DFT results

Formula; Symmetry; Method; Result
francium gadolinium copper sulfide FrGdCuS3; No. 63; r2SCAN+rVV10; magnetization M 1.00 μB per atom
Fe-Ni-Pt compound Fe3Ni2Pt2; No. 12; r2SCAN; "D(E_F) with spin-orbit interaction 0.65 per eV per atom; binding energy per atom relative to free atoms (SOC included) 4.93 eV per atom"
ordered Ba1.5Ca1.5Ag2; No. 38; r2SCAN; "elastic modulus c44 8.8 GPa; elastic modulus c55 14.8 GPa; elastic modulus c66 15.3 GPa"
calcium gold antimonide CaAu6Sb2; No. 12; r2SCAN; "Im ε_inter at ħω = 3 eV 13; Im ε_inter at ħω = 5 eV 5.5"